DFT results

| Compound | Space group | Case | Theory | Remark | Result |
|---|---|---|---|---|---|
| HfTi2Ir2PdZnIn2 | Amm2 | - | MS-PBEl | - | density of states within about 0.4 eV of the Fermi level 0.504 states/eV per atom |
| Al3AuPt2Zr3 | P31m, no. 157 | Ni substitutional on Pt (NiPt), 1/6 substitution | mBEEF | doubtful: it includes the strain energy of another functional's geometry | substitution energy 1.64 eV |
| Ca3N2 (0 0 1) | C2/m, no. 12 | 15.1 Å thick film | PBEsol+D3(BJ) | - | work function 1.89 eV |
| TaHfC2 (0 0 1) | P4/nmm, no. 129 | 9.0 Å thick film | HSE03 | - | work function 3.28 eV |
| Zn2SnGeAs4 | I-4 | (100) surface, 14.4 Å film | r2SCAN+D3(BJ) | - | electron affinity 4.62 eV |
| MnV2GeN | I4/mcm, no. 140 | - | PBEsol | - | volume 11.5 Å³/atom |
| AlAu6Pd2 (1 1 0) | C2/m, no. 12 | 8.7 Å thick film | HSE12s | - | calculated band gap 0.00 eV |
| BiCuBa | P-6m2, no. 187 | Cd substitutional on Cu (CdCu), 1/8 substitution | r2SCAN | - | density of states within about 0.4 eV of the Fermi level 0.354 states/eV per atom |